Simulation summary

r2SCAN + SOC gives electrons in Li2ZnSnS4 [Pc] a S (600 K, doping 1e+18 cm⁻³) of -524 μV K⁻¹, a S (600 K, doping 1e+19 cm⁻³) of -331 μV K⁻¹, a S (600 K, doping 1e+20 cm⁻³) of -179 μV K⁻¹ and a S (600 K, doping 1e+21 cm⁻³) of -100 μV K⁻¹.
r2SCAN + SOC predicts that electrons in Ca2Al(SO4)2ClF2·4H2O [I4/m] has a S (600 K, doping 1e+18 cm⁻³) of -498 μV K⁻¹, a S (600 K, doping 1e+19 cm⁻³) of -302 μV K⁻¹ and a S (600 K, doping 1e+20 cm⁻³) of -127 μV K⁻¹.
r2SCAN + SOC predicts that electrons in Sr2ZnPN [P21/m] (remark: The undoped crystal's own electrons and holes change the coefficient by 10 μV/K or more up to 10¹⁸ per cm³ at 900 K, and the second set's often at heavier doping and lower temperature too. Those values hang on the gap, and on giving electrons and holes the same relaxation time. r2SCAN usually makes a gap too narrow. HSE06 gives these bands a gap of 1.69 eV) has a S (600 K, doping 1e+18 cm⁻³) of -674 μV K⁻¹, a S (600 K, doping 1e+19 cm⁻³) of -476 μV K⁻¹, a S (600 K, doping 1e+20 cm⁻³) of -280 μV K⁻¹ and a S (600 K, doping 1e+21 cm⁻³) of -102 μV K⁻¹.
r2SCAN + SOC gives holes in chalcopyrite AgGaSe2 [I-42d] (remark: The undoped crystal's own electrons and holes change the coefficient by 10 μV/K or more up to 10¹⁸ per cm³ at 900 K, and the second set's often at heavier doping and lower temperature too. Those values hang on the gap, and on giving electrons and holes the same relaxation time. r2SCAN usually makes a gap too narrow. HSE06 gives these bands a gap of 1.41 eV) a S (600 K, doping 1e+18 cm⁻³) of 602 μV K⁻¹, a S (600 K, doping 1e+19 cm⁻³) of 407 μV K⁻¹, a S (600 K, doping 1e+20 cm⁻³) of 235 μV K⁻¹ and a S (600 K, doping 1e+21 cm⁻³) of 112 μV K⁻¹.